First-principles data

Q: What does r²SCAN+rVV10 give for Ga3AlBa2Te8 [P-42m] (remark: doubtful: it includes the strain energy of another functional's geometry)?
A: The formation enthalpy is -1.0 eV/atom.

Task: estimate the WC result for Zn3HgTe4 [Cm].
Answer: formation enthalpy -0.2 eV/atom

Q: What does DFT-HSE06 give for ZnRhHf4 [P4/mmm]?
A: The formation enthalpy is -0.5 eV/atom.

Q: What does optB88-vdW give for Co2YSi2 [I4/mmm] (remark: doubtful: it includes the strain energy of another functional's geometry)?
A: The formation enthalpy is -0.8 eV/atom.

Task: estimate the DFT-r2SCAN result for SnWS2Te2 [C2].
Answer: formation enthalpy -0.2 eV/atom

Task: estimate the DFT-PBEsol result for ReAlSi [P4/nmm].
Answer: formation enthalpy -0.5 eV/atom

Task: estimate the r²SCAN+SOC result for TiTaC2 [Pmmn].
Answer: formation enthalpy -0.9 eV/atom

Q: What does DFT-PBEsol give for Cu2InYO4 [P-6m2] (superlattice, 2/2 stacking)?
A: The formation enthalpy is -1.8 eV/atom.

Q: What does DFT-PBEsol give for Zn5MgO6 [P31m]?
A: The formation enthalpy is -1.7 eV/atom.

Task: estimate the DFT-PBEsol result for Pt3MgS8 [R-3m] (remark: doubtful: it includes the strain energy of another functional's geometry).
Answer: formation enthalpy -0.4 eV/atom

Task: estimate the DFT-r2SCAN result for LaSrPS [R3m].
Answer: formation enthalpy -2.1 eV/atom

Q: What does DFT-r2SCAN give for In2MgS4 [I-42m]?
A: The formation enthalpy is -1.0 eV/atom.

Q: What does mBEEF give for In4BAs3Sb2 [Cm] (remark: doubtful: it includes the strain energy of another functional's geometry)?
A: The formation enthalpy is -0.1 eV/atom.

Q: What does PET-OMAD-S (machine-learned potential) give for MoTiGe4 [F222]?
A: The formation enthalpy is -0.4 eV/atom.

Task: estimate the optB88-vdW result for Tl3Pd2 [P-3m1].
Answer: formation enthalpy -0.1 eV/atom

Q: What does LAK give for NaSbO2 [C2/c] (remark: doubtful: it includes the strain energy of another functional's geometry)?
A: The formation enthalpy is -1.7 eV/atom.